Calculated properties

DFT-r2SCAN run on Ca2GaPd3Si4(001) slab (P-4m2, tetragonal), Pd-terminated, with 2 Si beneath finished: E_vac − EF = 4.5 eV
DFT-r2SCAN run on MoN4Ti3(210) slab (Pm-3m, cubic), TiMoN2-terminated, with Ti2N2 beneath finished: E_vac − EF = 3.4 eV
DFT-r2SCAN run on Ti3Ni4Zn (R-3m), (0001) surface, ending in Ni over Ti finished: E_vac − EF = 4.1 eV
DFT-r2SCAN run on Ca5Ir3O12(21-30) slab (P-62m, hexagonal), terminated by O (out of CaO2), with O, Ir (out of CaIr) and Ca beneath finished: E_vac − EF = 6.0 eV
r2SCAN+rVV10 run on AsSc5Te5(20-1) slab (C2/m, monoclinic), Sc-terminated, with 3 Te beneath finished: E_vac − EF = 4.0 eV
DFT-r2SCAN run on Heusler Au2InSm(111) slab, In-terminated, with Au beneath finished: E_vac − EF = 4.4 eV
DFT-r2SCAN run on fluorite-type H2Np(100) slab, Np-terminated, with 2 H beneath finished: E_vac − EF = 3.3 eV
DFT-r2SCAN run on rock-salt AsSc(110) slab, AsSc-terminated, with AsSc beneath finished: E_vac − EF = 4.2 eV
DFT-r2SCAN run on C15 Fe2Zr(100) slab (Fd-3m, cubic), terminated by 2 Fe, with Zr beneath finished: E_vac − EF = 3.9 eV
DFT-r2SCAN run on CsF6Ni2(100) slab (Fd-3m, cubic), terminated by CsF2 (out of CsF4), with F beneath finished: E_vac − EF = 5.7 eV
DFT-r2SCAN run on NSiTa3(100) slab (Cmcm, orthorhombic), NSiTa3-terminated, with NSiTa3 beneath finished: E_vac − EF = 4.0 eV
DFT-r2SCAN run on Bi2Pd3S2(211) slab (I213, cubic), Pd-terminated, with S, Bi and Pd beneath finished: E_vac − EF = 4.6 eV